Calculated properties

MgNiCo5O12 (space group No. 1) by r²SCAN+U+rVV10 -> m_e* 16.00 m_e
CsAuH4 (space group No. 15) by DFT-r2SCAN -> m_e* 0.86 m_e
KScHBP2O9 (space group P-1) by DFT-r2SCAN -> m_e* 30.00 m_e
CaHgF6 (space group No. 148) by DFT-r2SCAN -> m_e* 4.70 m_e
Li2Pb2NpO6 (space group No. 147) by r²SCAN+rVV10 -> m_e* 1.60 m_e
Rb2CdSnBr6 (space group No. 148) by r²SCAN+rVV10 -> m_e* 0.35 m_e
MgNiSnO4 (space group No. 74) by r²SCAN+U -> m_e* 0.34 m_e
scandium oxysulfide (space group No. 70) by DFT-r2SCAN -> m_e* 1.20 m_e